DFT results

Formula  Space group  Case  Functional  Remark  Enthalpy of formation [eV per atom]
MgRh6Ni  C2/m, monoclinic  -  OFR2  doubtful: it includes the strain energy of another functional's geometry  -0.08
TaPt2Al2Ge  I4/mmm, tetragonal  -  MS0  doubtful: it includes the strain energy of another functional's geometry  -0.60
ordered MoZr0.5Ti0.5Si2  Pm, monoclinic  -  WC  doubtful: it includes the strain energy of another functional's geometry  -0.54
Cd5ZnSSe5  P3m1, trigonal  -  PET-MAD-S 1.6 (machine-learned potential)  -  -0.76
Sr2RhAl  R3m, rhombohedral  -  PET-OMat-S (machine-learned potential)  -  -0.45
Ta2NbMo5  I4/mmm, tetragonal  -  PET-MAD-S 1.6 (machine-learned potential)  -  -0.14
Ca4AsS2Cl  I4/mmm  -  DFT-HSE06  -  -2.04
MgTa3Fe8  R3m  -  MACE-MPA-0 (machine-learned potential)  -  -0.15
Nb6CoRh  Pm-3, cubic  -  DFT (LDA)  doubtful: it includes the strain energy of another functional's geometry  -0.14
Ca4Cu3Zn  Pmm2, orthorhombic  -  DFT-r2SCAN  -  -0.14
ordered In0.5Al0.5Se0.25S0.75  C2/m, monoclinic  -  DFT-PBEsol  -  -0.73
CrNi3  I4/mmm, tetragonal  -  PET-OMat-S (machine-learned potential)  -  -0.01
Ca2Al2S2Se3  P-3m1, trigonal  -  DFT (LDA)  doubtful: it includes the strain energy of another functional's geometry  -1.55
VWZr2C4  R-3m, rhombohedral  -  DFT-r2SCAN  -  -0.63
Y3Ni4Ge4  Immm, orthorhombic  -  vdW-DF-cx  doubtful: it includes the strain energy of another functional's geometry  -0.80
Pb3SnCd2Te6  P3m1, trigonal  -  OFR2  doubtful: it includes the strain energy of another functional's geometry  -0.39
TaPd6Sb  P4/mmm, tetragonal  -  TM  -  -0.45
C2H8Cl2N4O2Zn  P-1  -  optB88-vdW  doubtful: it includes the strain energy of another functional's geometry  -0.70
Sc2OsNi  P4/mmm, tetragonal  -  DFT (LDA)  -  -0.53
NbSn  P213  -  DFT-PBEsol  -  -0.17
Ba2AsVN4  P4mm, tetragonal  -  DFT-PBEsol  doubtful  -0.66
YScGe2O7  C2  -  MS1  doubtful: it includes the strain energy of another functional's geometry  -2.75
Mo3VSe4Te4  Pm, monoclinic  -  rMS-RPBEl  doubtful: it includes the strain energy of another functional's geometry  -0.42
Zr3NbAl2C2  P-3m1, trigonal  P-3m1 ordered phase, 17% dissimilar pairs  DFT-r2SCAN  -  -0.74